First-principles data

CaAu2F8 [Pnnm] / r²SCAN / density 5.66 g/cm³
Fe3Ni20B6 [#225] / r²SCAN / magnetisation 0.61 T / spin polarisation at Fermi level -16 %
LaFeNi [#74] / r²SCAN / shear modulus 26.9 GPa / Young's modulus 73.1 GPa / Poisson ratio 0.36 / density 8.05 g/cm³ / hydrostatic bulk modulus 85.8 GPa / universal anisotropy index 0.80
Tl5AsS4Cl2 [#38] / r2SCAN+rVV10 / energy of formation -0.6 eV per atom
thallous tetrafluoroborate (TlBF4) [#62] / r²SCAN / elastic constant (C44) 2.5 GPa / elastic constant (C55) 7.2 GPa / elastic constant (C66) 9.3 GPa
Y3GaSi [#65] / r²SCAN / elastic constant (C44) 62.0 GPa / elastic constant (C55) 59.6 GPa / elastic constant (C66) 32.4 GPa
TlSrFe2Br8 [#1] / r2SCAN+U+rVV10 / mean Bader basin volume (Tl) 34.5 Å³ / mean Bader basin volume (Sr) 19.9 Å³ / mean Bader basin volume (Fe) 13.4 Å³ / mean Bader basin volume (Br) 39.3 Å³
YNiP [P-6m2] / r²SCAN / resistivity times mean free path along worst axis 49.3 ×10⁻¹⁶ Ω m²
Hf4RuZn3 [#123] / r²SCAN / mean interband ε2 from 800 to 2500 nm 30
DyTlPo2 [#166] / r2SCAN+rVV10 / nearest neighbours (Dy–Po) 3.16 Å / nearest neighbours (Tl–Po) 3.47 Å
La8Rh5Au [#82] / r²SCAN / plasma frequency 1.43 eV / rms Fermi velocity 3.26 ×10⁵ m/s / resistivity times mean free path 88.1 ×10⁻¹⁶ Ω m² / lowest plasma frequency 1.31 eV / highest plasma frequency 1.48 eV / resistivity times mean free path along best axis 84.9 ×10⁻¹⁶ Ω m²
MgTi8S16 [#164] / r2SCAN+rVV10 / field gradient Vzz (Mg) -0.62 ×10²¹ V/m² / field gradient's asymmetry (Mg) 0.00 / quadrupole coupling size (Mg) 3.00 MHz / highest NQR line (Mg) 0.899 MHz